First-principles data

Task: estimate the effective-mass theory with HSE06 parameters and dopant level result for Zn-doped GaP (1×10¹⁷ cm⁻³) under +0.19% strain.
Answer: impurity ionization energy 55.6 meV and root-mean-square radius √⟨r²⟩ 2.17 nm

Task: estimate the VASP (r2SCAN) result for GaP containing 1.2×10¹⁶ magnesium atoms/cm³ at a strain of +0.44%.
Answer: impurity ionization energy 46.1 meV, root-mean-square radius √⟨r²⟩ 2.45 nm and freeze-out temperature T_f 115 K

Task: estimate the VASP (PBEsol) result for Cd-doped GaP (1×10¹⁷ cm⁻³) under +0.32% strain.
Answer: impurity ionization energy 61.6 meV, root-mean-square radius √⟨r²⟩ 1.98 nm and freeze-out temperature T_f 196 K

Q: What does VASP (PBEsol) give for Si with 3×10¹³ cm⁻³ Ga at +0.52% strain?
A: The impurity ionization energy is 40.0 meV and the root-mean-square radius √⟨r²⟩ is 2.65 nm.

Task: estimate the VASP (r2SCAN) result for 1×10¹³ cm⁻³ Si-doped GaAs with +0.35% lattice strain.
Answer: impurity ionization energy 25.0 meV, root-mean-square radius √⟨r²⟩ 3.87 nm and freeze-out temperature T_f 32.8 K

Q: What does VASP (PBEsol) give for Si doped with 4×10¹⁴ cm⁻³ B under +0.5% strain?
A: The impurity ionization energy is 33.9 meV, the root-mean-square radius √⟨r²⟩ is 3.08 nm and the freeze-out temperature T_f is 59.9 K.

Task: estimate the VASP (r2SCAN) result for Si with 4×10¹⁴ cm⁻³ Al at +0.4% strain.
Answer: impurity ionization energy 40.0 meV and root-mean-square radius √⟨r²⟩ 2.67 nm

Q: What does VASP (r2SCAN) give for 5×10¹³ cm⁻³ Mg-doped InP with +0.6% lattice strain?
A: The impurity ionization energy is 31.6 meV, the root-mean-square radius √⟨r²⟩ is 3.12 nm and the freeze-out temperature T_f is 44.7 K.